Calculated properties

We ran LAK ΔSCF on r²SCAN geometries on an O atom (of a hydroxyl; neighbours In at 2.19 Å (which has 5 O), In at 2.22 Å (6 O), In at 2.44 Å (6 O); H at 0.984 Å; 0.98 Å from the defect) at interstitial H (charge -1; as a hydroxyl; nearest metals In at 2.5 Å, In at 2.6 Å, In at 2.6 Å, In at 2.8 Å and In at 2.9 Å) in a-InZnO (In:Zn = 5:1) (remark: a learned potential made the glass; it may ionize in a larger cell; metals trap two of the electrons, and in HSE06 such forms are almost never as stable as charge +1; without the cell's charged background, about 0.2 eV higher per unit of positive charge) and found that its E_B(O 1s) − ⟨E_B(O 1s, defect-free film)⟩ is 1.23 eV.
We ran BEEF-vdW on rev-vdW-DF2 geometries on an ordered monolayer of the alkyne C10H18 (R-C≡CH → RCC* + ½ H2, R = octyl) on bare Ag(111) (4.63 molecules per nm², 1 per cell) (remark: not checked against measurements) and found that its monolayer formation energy per molecule from the uncoated substrate and the vapor (negative values favorable) is -0.16 eV and its Φ_bare is 4.64 eV.